Li4ScH3O2 [R-3m]; r2SCAN+rVV10; mass density 1.91 g/cm^3; energy above the lowest-energy combination of other phases 41 meV atom⁻¹; cohesive energy 3.91 eV/atom
MgSn2 [I41/amd]; r²SCAN; formation enthalpy 0.03 eV/atom
LaOsPO [P4/nmm]; r²SCAN; formation enthalpy -2.10 eV/atom
pseudobrookite Sc2TiO5; HSE06; theoretical bandgap energy 4.92 eV
Ba2Pt3O8 (barium platinum oxide) [R-3m], temperature: 300, mass of: Ba, mass: 40.0; Boltzmann equation in PET-MAD, on a structure that the potential relaxed and DFT didn't, with Ba's mass set to 40; average lattice thermal conductivity at 300 K from the Boltzmann transport equation (machine-learned potential, mass of one element changed) 13.25 W/(m K); maximum directional κ_lat at T = 300 K from the phonon BTE with an ML potential and an artificial mass for one element 15.44 W/(m K); smallest eigenvalue of κ_lat (MLIP, phonon BTE, T = 300 K, one element's mass altered) 8.87 W/(m K); ratio of κph along the most conductive direction to that along the least conductive at 300 K with one element assigned a different mass (Boltzmann transport, ML force field) 1.74; average isotopically pure lattice thermal conductivity at 300 K (BTE, machine-learning potential, atomic mass of one element changed) 13.31 W/(m K); mean relative phonon linewidth at 300 K (BTE, machine-learning potential, one element's mass changed) 1.0 %
RbHgF3 (rubidium mercury fluoride) [P6_3/mmc]; r²SCAN; static εr 6.7
Ba3In2O5Cl2 [I4/mmm]; r²SCAN; theoretical bandgap energy 2.18 eV
YHF [R-3m]; r2SCAN+rVV10; magnetization M 0.00 μ_B/atom
CaCl2 (calcium chloride) [Pa-3]; r²SCAN; mass density 2.37 g/cm^3; energy above the lowest-energy combination of other phases 20 meV atom⁻¹; cohesive energy 4.28 eV/atom; vs experiment: CaCl2 (Pnnm): cohesive energy 1217.4 kJ/mol, or 4.2058 eV per atom (298 K, enthalpy of atomisation at 298.15 K); CaCl2 (hydrophilite, Pnnm): density 2.15 g/cm³
PtUO4 (platinum uranium oxide) [Immm]; r2SCAN+D4; theoretical bandgap energy 0.68 eV
Mg-Pt-Sn compound MgPt2Sn2 [P-4m2], wavelength: 633, thickness: 10; PBEsol, for the best-conducting or the mean polarisation; lowest plasmon energy (best-conducting or mean polarization) 12.64 eV
GeP [Fm-3m]; GGA-PBEsol; mass density 5.13 g/cm^3; density of states at the Fermi level 0.27 per eV per atom; vs experiment: GeP (tetragonal high-pressure phase (distorted NaCl), quenched, I4mm): density 4.9 g/cm³ (X-ray density)
Li4UO5 (lithium uranium oxide) [I4/m]; r²SCAN; r2SCAN high-frequency relative permittivity 3.97
B2 SrCd; r²SCAN; width of the transparency window above the lowest plasmon 1.44 eV; width of the spectral range with hyperbolic behavior 0.00 eV; chroma √(a*² + b*²) 3; lightness L* 82; a* (redness/greenness) -2; b* 2
CeHf3N4 (cerium hafnium nitride) [R-3m]; phonons alone in PBEsol, at 300 K; electron λ_mfp(300 K) 9.5 nm
RaSrHfSnO6 [Pmmm]; HSE06; V/N 14.2 Å³ per atom